h-BN (P63/mmc), B-on-N antisite complexed with Mg at the B position (B(N)–Mg(B)), at the measured lattice, charge +3, atom: B with 3 N at 1.47 to 1.55 Å, part of the defect / r²SCAN ΔSCF (remark: such values missed their lab check, which had only other elements) / initial-state contribution to the B 1s core-level shift relative to the perfect crystal 5.04 eV